Calculated properties

| formula | symmetry | system | theory | theoretical energy of the lowest unoccupied state relative to the highest occupied state [eV] |
|---|---|---|---|---|
| Ga5Al3N8 (gallium aluminum nitride) | Cm | cadmium substituting for gallium (CdGa) (site 3 of 4), 1-in-10 replacement | PBEsol | 0.000 |